Calculated properties

| Crystal | Space group | Functional | Result |
|---|---|---|---|
| HfFe4Ag | F-43m | DFT (r2SCAN) | volume 14.1 Å³ per atom |
| Zr2Ru4Ga3 | C2/m | DFT (r2SCAN) | bulk modulus 188 GPa |